First-principles data

Formula, Symmetry, Theory, E_f [eV atom⁻¹]
CaLa2O2, I4/mmm, GGA-PBEsol, -2.25